compound  space group  case  functional  remark  formation energy with the Fermi level at midgap [eV]
Rb2GeS3  C2/m  H interstitial defect (H_{i}), in the growth that favours it most  r2SCAN+rVV10 with HSE06 band edges  -  1.30
Ti2Pd2AlSb  I-42d  Sb vacancy (VSb), in the growth that favours it most  r2SCAN with HSE06 band edges  -  3.42
Li3Zn2SbO6  C2/m  Sb-on-Zn antisite defect (SbZn), in the growth that favours it most  r2SCAN with HSE06 band edges  further charges may be stable  0.84
rubidium hexachloroplatinate(IV)  Fm-3m  Rb interstitial (Rb_{i}), in the growth that favours it most  r2SCAN+rVV10 with HSE06 band edges  further charges may be stable  1.85